Computed values

| Compound | System | Theory | Remark | Result |
|---|---|---|---|---|
| TiN(111) where the next N layer is entirely NH | reaction N-TiCl3* + NH3 + NH3 → N-TiCl2(NH2)* + NH3·HCl (co-reactant's ligand exchange; following N-H* + TiCl4 → N-TiCl3* + HCl; the grafted Ti is bonded to one N and two NH of the surface), in-plane supercell area 0.93 nm² | r²SCAN+rVV10 | the saddle covers only a later part of the step; the saddle covers only part of the step; the saddle may be that of another motion | Bader charge on the reacting Ti atom in the transition state 2.02 e; Bader charge on the reacting Cl atom in the transition state -0.74 e; Bader charge on the reacting H atom in the transition state 0.43 e |
| hydroxylated anatase TiO₂(001) with 4.7 terminal OH/nm² | reaction OH* + AcOH → OAc* + H2O (surface group's replacement), in-plane supercell area 1.28 nm² | r²SCAN+rVV10 | the saddle covers only a later part of the step | Bader charge on the reacting Ti atom in the transition state 2.30 e; Bader charge on the reacting H atom in the transition state 0.65 e |